Calculated properties

O diffusing outward at the Ru(10-10) surface, surface coverage of 4.3 O atoms per nm², 3 per supercell, most weakly adsorbed atom going from its most favorable site no deeper than 2.15 Å to its most favorable surface site, the rest left on the surface; BEEF-vdW on rescaled rev-vdW-DF2 geometries (remark: not checked against measurements; the saddle leads to a state with another adatom moved); overall classical barrier height (ZPE excluded) 0.00 eV
outward H migration at the Al-terminated (110) surface of TiAl in its γ phase, indices of the four-atom cell, the most weakly bound atom of an adsorbed layer of 10.2 H atoms/nm² (7 per cell), with the others left on the surface, from its most stable site up to 2.15 Å deep to that on the surface; r²SCAN+rVV10 on rescaled rev-vdW-DF2 geometries (remark: not checked against measurements; the slab may have a lower magnetic state); overall classical barrier height (ZPE excluded) 0.80 eV
α-cristobalite SiO2(101) with 4.9 OCH3 per nm², etch step (*O)3Si(OCH3) + HF(g) + NH3(g) → (*O)2SiF(OCH3) + *OH + NH3(g) (HF breaking the Si-O back bond, with NH3 as the proton's relay), 1.63 nm² cell; HSE06-D3(BJ)//r²SCAN+rVV10 (remark: r2SCAN+rVV10 missed its lab check on barriers; a better way to the gas may need less); max(E_later − E_earlier) over all pairs of states on the reaction pathway, desorption included 1.55 eV
hydroxylated α-Al2O3(0001), with 15.3 bridging OH per nm², reaction O-H* + Fe(iPr-amd)2 → O-Fe(iPr-amd)* + HiPr-amd (first ligand exchange; iPr-amd = N,N'-diisopropylacetamidinato), 1.37 nm² cell; r²SCAN+rVV10 (remark: this method missed its lab check on barriers); max(E_j − E_i) over all states i and later states j of the reaction path, including the desorbed state 0.95 eV
H/Ge(111) at a coverage of one H on every top-layer Ge atom, etch step (*Ge)3GeH + CF3(g) → (*Ge)3Ge• + CHF3(g) (CF3• taking H), A_cell = 1.25 nm²; RPBE//r²SCAN+rVV10 (remark: r2SCAN+rVV10 missed its lab check on barriers; no saddle was found; semilocal DFT tends to lower or remove radicals' barriers; the barrier from the intact adsorbed state is unknown); max(E_later − E_earlier) over all pairs of states on the reaction pathway, desorption included 0.00 eV
Ti(0001) with 3.4 F/nm² on the terrace, etch step *TiF + *F → TiF2(g) (the Ti is an adatom, and takes F from the terrace), 1.19 nm² slab cell; rev-vdW-DF2//r²SCAN+rVV10 (remark: not checked against measurements; its electronic state is in doubt; r2SCAN+rVV10's magnetism here may be an artefact; the open-shell product is less sure); largest cumulative energy rise from any state to a later one on the reaction and desorption pathway 4.40 eV
F in-diffusion at Si-terminated tetragonal MoSi₂(112), most weakly bound F adatom at a coverage of 9.7 atoms/nm² (8 per cell), the rest remaining adsorbed, from its most stable surface site to its most stable subsurface site within 2.15 Å of the surface; rev-vdW-DF2 (remark: not checked against measurements; a whole plane shifted sideways, so it may depend on the slab's size; a lower route may have been missed); overall classical barrier height (ZPE excluded) 5.71 eV
out-diffusion of oxygen at the stepped (211) surface of iridium, surface coverage of 5.5 O atoms per nm², 4 per supercell, most weakly adsorbed atom going from its most favorable site no deeper than 2.15 Å to its most favorable surface site, the rest left on the surface; r²SCAN+rVV10 on rescaled rev-vdW-DF2 geometries (remark: not checked against measurements; the highest saddle may be that of a move along the surface; the saddle leads to a state with a displaced host atom); overall classical barrier height (ZPE excluded) 0.06 eV
inward diffusion of C at the ferromagnetic Ni(111) surface, 2.1 C atoms/nm², from its most stable site on the surface to that up to 2.15 Å deep; r²SCAN+rVV10 on rescaled rev-vdW-DF2 geometries (remark: the same calculation in rev-vdW-DF2 missed its lab check); overall classical barrier height (ZPE excluded) 0.88 eV
out-diffusion of F toward the Ru/Si-terminated RuSi(110) surface (CsCl type), from the preferred subsurface site in the top 2.15 Å to the preferred adsorption site, at 1.4 F atoms per nm²; r²SCAN+rVV10 on rescaled rev-vdW-DF2 geometries (remark: not checked against measurements; the shallow and deep sites lie at nearly one depth; a host atom moved far off its site; metastable, as a structure with a displaced host atom lies lower; the saddle leads to a state with a displaced host atom); overall classical barrier height (ZPE excluded) 0.04 eV
hydroxylated bixbyite Y₂O₃(111), OH_br density = 3.1 nm⁻² (br = bridging), reaction O-H* + Y(MeCp)3 → O-Y(MeCp)2* + MeCpH (first ligand exchange), in-plane supercell area 1.94 nm²; rev-vdW-DF2//r²SCAN+rVV10 (remark: r2SCAN+rVV10 missed its lab check on barriers; a higher saddle may lie on the way; the path ends above the lowest product, and the step's own rise may be far lower); max(E_j − E_i) over all states i and later states j of the reaction path, including the desorbed state 1.19 eV
outdiffusion of carbon at the ZrSi₂(021) surface with Si termination, b > a > c, C at 1.6 atoms nm⁻², initial state the most stable site ≤ 2.58 Å deep, final state the most stable surface site; BEEF-vdW on rescaled rev-vdW-DF2 geometries (remark: not checked against measurements; a host atom moved far off its site); overall classical barrier height (ZPE excluded) 1.02 eV
inward diffusion of O at the Si/Ti-terminated C54-TiSi2(131) surface, axes a < b < c, 1.4 O atoms/nm², from its most stable site on the surface to that up to 2.15 Å deep; r²SCAN+rVV10 on rescaled rev-vdW-DF2 geometries (remark: not checked against measurements); overall classical barrier height (ZPE excluded) 2.46 eV
inward diffusion of C at the Si-terminated MnP-type RhSi(011) surface, b < a < c, 1.3 × 10¹⁴ cm⁻² C, initial state the most stable surface site, final state the most stable site up to 2.15 Å deep; BEEF-vdW on rescaled rev-vdW-DF2 geometries (remark: not checked against measurements; a lower route may have been missed); overall classical barrier height (ZPE excluded) 1.53 eV
(001)-oriented Si with an otherwise H-saturated 2×1 surface reconstruction, reaction GeCl3* + H* → GeCl2* + HCl(g) (elimination from an adsorbed fragment; the group's Cl leaves with the other site's H) at the two atoms of one dimer (Si-GeCl3 and Si-H), A_cell = 2.36 nm²; RPBE//r²SCAN+rVV10 (remark: not checked against measurements; the path ends above the lowest product, and the step's own rise may be far lower; the path's product lies well above the lowest; the saddle may be that of another motion); overall barrier E_b (biggest climb from any state to a downstream state, up to and including desorption) 2.51 eV
Ge(001)-2x1:H, reaction CH3(g) + H* → CH4(g) (abstraction by a radical) at a surface Sn atom next to Ge, in-plane supercell area 2.56 nm²; HSE06-D3(BJ)//r²SCAN+rVV10 with a ωB97M-V cluster correction (remark: r2SCAN+rVV10 missed its lab check on barriers; no saddle was found; the barrier from the intact adsorbed state is unknown); max(E_j − E_i) over all states i and later states j of the reaction path, including the desorbed state 0.16 eV